{"compound": "GaAl6As5Sb2", "space_group": "Cm, no. 8", "system": "neutral As on the Sb site (AsSb) (site 2 of 2), supercell size: 42 atoms", "method": "DFT (r2SCAN)", "average outward relaxation of the first-neighbor shell around the defect [Å]": -0.149, "maximum host-atom displacement [Å]": 0.152}
{"compound": "aluminum indium gallium selenide (AlIn3Ga2Se6)", "system": "two-dimensional (2D) nanosheet", "method": "LAK", "remark": "doubtful: it includes the strain energy of another functional's geometry", "ΔE_mix vs. isostructural 2D AlGa5Se6 and 2D AlIn5Se6 [meV/atom]": 7}
{"compound": "(100)-oriented Mg2SnSiN4 surface", "space_group": "I-4, no. 82", "system": "9.5 Å thick layer", "method": "DFT (PBE)", "ionization potential (IP) [eV]": 5.33}
{"compound": "beta1-Cu3Al", "space_group": "Fm-3m, no. 225", "experimental value": "Cu3Al (phase not stated): formation enthalpy -16.8 kcal/mol (298 K)", "method": "PET-MAD-S 1.6 (machine-learned potential)", "formation energy [eV atom⁻¹]": -0.18}